## SrMgS2 [R-3m], +1% uniaxial strain along [11-20]
PBE results
volume: 22.6 Å^3/atom

## GeTi3C3Sn [P3m1]
LDA results
remark: doubtful: it includes the strain energy of another functional's geometry
formation enthalpy: 0.01 eV per atom

## Fe2PI [R-3m]
r2SCAN results
magnetization M: 0.72 μB per atom

## Fe5Co4Pd [P4/mmm], +0.5% biaxial strain in the (001) plane
PBEsol results
a: 2.767 Å
lattice parameter c: 14.98 Å
calculated density: 8.998 g cm⁻³
⟨dNN⟩: 2.441 Å
smallest first-neighbour distance of palladium: 2.645 Å
maximum distance from Pd to its first-shell neighbors: 2.767 Å